Computed values

Crystal & Symmetry & Method & Largest clamped electro-optic coefficient [pm/V] & Largest n³r at constant strain [pm/V] & Constant-strain n³r normalised by the permittivity along the field for the most favourable direction [pm/V] \\
\hline
BHS & R3m, rhombohedral & at 0 K, r²SCAN+rVV10 & 0.60 & 5.4 & 1.04 \\